r²SCAN predicts that Ni3O4 [I41/amd] has an average DOS within approximately ±0.4 eV of the Fermi level of 0.545 states/eV per atom, a spin polarisation of the electronic states near the Fermi level of 43.41 % and a largest atomic spin magnetic moment of 1.532 μB.
OFR2 predicts that Ta6AlGe [Pm-3] has an average DOS within approximately ±0.4 eV of the Fermi level of 1.056 states/eV per atom.